DFT results

crystal & case & functional & remark & momentum-transfer cross section at 100 eV [Å²] & momentum-transfer cross section at 300 eV [Å²] & momentum-transfer cross section at 1000 eV [Å²] & momentum-transfer cross section at 3000 eV [Å²] \\
\hline
an isolated pair of neutral Na atoms & lowest electronic state found, classical scattering by the repulsive part of the potential, by centre-of-mass energy & scalar-relativistic LDA & not checked against measurements & 2.27 & 1.15 & 0.465 & 0.185 \\
pair of neutral O and Ru atoms in vacuum & lowest state found, classical two-body scattering using the repulsive portion of V(R), COM collision energy & scalar-relativistic LDA & not checked against measurements & 2.41 & 1.53 & 0.805 & 0.367 \\
pair of neutral Ta and W atoms in vacuum & lowest state found, classical two-body scattering using the repulsive portion of V(R), COM collision energy & scalar-relativistic LDA & not checked against measurements & 4.84 & 3.38 & 2.09 & 1.25 \\
an isolated pair of neutral Mg and Ca atoms & lowest electronic state found, classical scattering by the repulsive part of the potential, by centre-of-mass energy & scalar-relativistic r2SCAN & not checked against measurements & 3.23 & 1.62 & 0.722 & 0.305 \\
pair of neutral Fe and Ni atoms in vacuum & lowest state found, classical two-body scattering using the repulsive portion of V(R), COM collision energy & scalar-relativistic LDA & not checked against measurements & 3.04 & 1.92 & 1.04 & 0.557 \\
an isolated pair of neutral K atoms & lowest electronic state found, classical scattering by the repulsive part of the potential, by centre-of-mass energy & scalar-relativistic CCSD(T) & not checked against measurements & 3.88 & 2.09 & 0.940 & 0.407 \\
pair of neutral Si and Kr atoms in vacuum & lowest state found, classical two-body scattering using the repulsive portion of V(R), COM collision energy & scalar-relativistic PBE0 & not checked against measurements & 3.90 & 2.15 & 1.04 & 0.479 \\
pair of neutral C and Zr atoms in vacuum & lowest state found, classical two-body scattering using the repulsive portion of V(R), COM collision energy & scalar-relativistic PBE0 & not checked against measurements & 2.45 & 1.45 & 0.668 & 0.289 \\
pair of neutral Ar and Lu atoms in vacuum & lowest state found, classical two-body scattering using the repulsive portion of V(R), COM collision energy & scalar-relativistic LDA & not checked against measurements & 4.24 & 2.56 & 1.35 & 0.704 \\
pair of neutral O and I atoms in vacuum & lowest state found, classical two-body scattering using the repulsive portion of V(R), COM collision energy & scalar-relativistic ωB97M-V & not checked against measurements & 3.18 & 1.91 & 0.922 & 0.420 \\
an isolated pair of neutral Si and Cu atoms & lowest electronic state found, classical scattering by the repulsive part of the potential, by centre-of-mass energy & scalar-relativistic MP2 & not checked against measurements & 2.85 & 1.75 & 0.880 & 0.409 \\
an isolated pair of neutral Si and Rb atoms & lowest electronic state found, classical scattering by the repulsive part of the potential, by centre-of-mass energy & scalar-relativistic MP2 & not checked against measurements & 4.00 & 2.22 & 1.05 & 0.490 \\